formula, functional, remark, result
"C2H2(ads) → CHC(ads) + H(ads) on Si-terminated RhSi(011) (MnP type, axes b < a < c)", harmonic transition-state theory on RPBE//rev-vdW-DF2, -, log10 kf(200 °C) in s⁻¹ -0.5; log10 kf(300 °C) in s⁻¹ 1.9; log10 kf(400 °C) in s⁻¹ 3.6; log10 of the backward rate constant in site⁻¹ s⁻¹ at 300 °C and unit coverages 7.6; reactive sticking coefficient at 300 °C (log10) -1.8
the reaction SiClCH3* → SiCH3* + Cl* on Ru/Si-terminated CsCl-type RuSi(110), harmonic transition-state theory on rev-vdW-DF2, this method missed its lab check on barriers, log10 kf(200 °C) in s⁻¹ 7.6; log10 kf(300 °C) in s⁻¹ 8.5; log10 kf(400 °C) in s⁻¹ 9.1; log10 of the backward rate constant in site⁻¹ s⁻¹ at 300 °C and unit coverages 11.6
"cleavage of iodine from surface-bound SiI3CH3, with SiI2CH3 and I both staying adsorbed, on tetragonal MoSi2(112) terminated by silicon", harmonic transition-state theory on r²SCAN+rVV10//rev-vdW-DF2, the same calculation in rev-vdW-DF2 missed its lab check on barriers, log10 kf(200 °C) in s⁻¹ 8.4; log10 kf(300 °C) in s⁻¹ 9.3; log10 kf(400 °C) in s⁻¹ 9.9; log10 of the backward rate constant in site⁻¹ s⁻¹ at 300 °C and unit coverages -5.0; reactive sticking coefficient at 300 °C (log10) -1.6
dissociation of adsorbed AlH(CH3) into adsorbed Al(CH3) and an adsorbed H atom on Al-terminated γ-TiAl(110), harmonic transition-state theory on r²SCAN+rVV10//rev-vdW-DF2, "the same calculation in rev-vdW-DF2 missed its lab check on barriers; no saddle, as the path falls straight to the products; the slab's lower magnetic state isn't used", log10 kf(200 °C) in s⁻¹ 12.4; log10 kf(300 °C) in s⁻¹ 12.5; log10 kf(400 °C) in s⁻¹ 12.5; log10 of the backward rate constant in site⁻¹ s⁻¹ at 300 °C and unit coverages 6.9